Computed values

Crystal  Space group  Case  Method  Result  lab value
trigonal SnZr₃S₄Se₄  P3m1, trigonal  -  DFT (LDA)  density of electronic states g(E) within roughly 0.4 eV on either side of the Fermi level 0.193 states/eV per atom  -
orthorhombic NpAs₂  Cmce, orthorhombic  -  DFT-r2SCAN  density of electronic states g(E) within roughly 0.4 eV on either side of the Fermi level 0.723 states/eV per atom; DOS spin polarization near EF 73.49 %; maximum local spin moment 3.488 μB  NpAs2 (P4/nmm): ordered moment = 1.45 μB (single crystal, for Np, ferromagnetic phase below 18 K, moments along c, neutron diffraction)
monoclinic Cu₂HgSiSeTe₃  Cm, monoclinic  Cm chemical order, 50% hetero-pairs  r²SCAN-L  density of electronic states g(E) within roughly 0.4 eV on either side of the Fermi level 0.301 states/eV per atom  -
Mn14CrCo  P4/mmm  at 16 GPa  DFT-r2SCAN  density of electronic states g(E) within roughly 0.4 eV on either side of the Fermi level 1.252 states/eV per atom  -